DFT results

r²SCAN+rVV10 gives the reaction Si-O + HF → Si-F + H-O of one molecule with one Si-O bond in organosilicate glass (SiCOH) with two methyl groups to three Si (modelled as Si27C18O45H54) (at one 1.63 Å bond picked as typical, with the attacked Si bonded to 3 O and 1 C, and the leaving O to 2 Si at an angle of 148° to the bond) (remark: not checked against measurements; the glass is a bond-switching model) a reactant complex energy with respect to the isolated molecule and the empty glass of 0.22 eV.